Calculated properties

compound; space group; system; method; remark; result
rhombohedral ordered ScGa0.5Al0.5S3; No. 160; Hf_Sc; a hydrogen-like model (on r²SCAN+rVV10's band mass); a hydrogen-like estimate; "Hf donor level below the conduction band minimum (HSE06) 0.04 eV; HSE06 depth of the defect's deepest level from the nearer band edge 0.04 eV"
tetragonal Be4ThO6; No. 121; -; r²SCAN; -; "shear modulus μ 119 GPa; tensile modulus 299 GPa"
Ag3SbS4; C2; -; DD-RSH-CAM with spin-orbit coupling; -; computed smallest vertical gap relative to the band gap E_g, both from DD-RSH-CAM 0.00 eV
trigonal Ti2Ru5OsAl4; No. 164; -; SCAN; -; E_form -0.88 eV/atom
tetragonal Ba4Mg3Al4O12; No. 139; -; DD-r²SCANH with spin-orbit coupling; -; minimum direct energy gap less the fundamental gap with the dielectric-dependent hybrid DD-r²SCANH 0.27 eV
monoclinic Ga4O5F2; No. 12; -; rev-vdW-DF2; -; bulk modulus K 111 GPa
triclinic MoTe6O6F30; No. 2; -; DD-r²SCANH with spin-orbit coupling; -; minimum direct energy gap less the fundamental gap with the dielectric-dependent hybrid DD-r²SCANH 0.00 eV
trigonal Al2Si9C9O4; No. 156; (0001) face; band alignment in G0W0 (on r²SCAN's bands); -; "G₀W₀ ionisation potential (IP) 7.10 eV; electron affinity χ of the lowest-energy surface from G_0W_0 5.13 eV"
KNi2O4; R-3m; -; r²SCAN+U; -; E_form -1.13 eV/atom
Nb2SiP2; Pmmn; -; r²SCAN; -; "calculated density 5.91 g/cc; signed distance to the hull of all other phases (positive above) 21 meV per atom; cohesion energy 5.72 eV/atom; DOS(E_F) 0.24 per eV per atom"
tetragonal Ti2Co2SnSb; No. 115; -; r²SCAN; -; bulk modulus K 138 GPa
trigonal K2TeO3; No. 147; -; r²SCAN+rVV10; -; computed bandgap 3.85 eV